First-principles data

Calculations on CH₃CHI* on Cl-precovered Rh(111), 6.0 Cl nm⁻² (1.01 nm² of surface per periodic cell) with rev-vdW-DF2 yield a shortest bond from adsorbate C to surface Rh of 2.06 Å, a shortest bond from adsorbate I to surface Rh of 2.60 Å, a C-H bond length within the adsorbate of 1.10 Å, a C-C bond length within the adsorbate of 1.51 Å and a C-I bond length within the adsorbate of 2.24 Å.